Calculated properties

compound	case	functional	remark	oxygen-17 quadrupolar coupling C_Q [MHz]
amorphous InGaZnO₄ quenched at 270 K/ps	O atom (bonded to 2 In, 1 Ga and 1 Zn; 3.39 Å from the defect) at interstitial H (charge -1; as a hydroxyl; nearest metals Zn at 2.4 Å, Ga at 2.4 Å, Ga at 2.5 Å, In at 2.7 Å and Zn at 2.7 Å)	LAK on r²SCAN geometries	such values missed their lab check; a learned potential made the glass; the structure isn't a minimum in HSE06; it may ionize in a larger cell; metals trap two of the electrons, and in HSE06 such forms are almost never as stable as charge +1	-2.43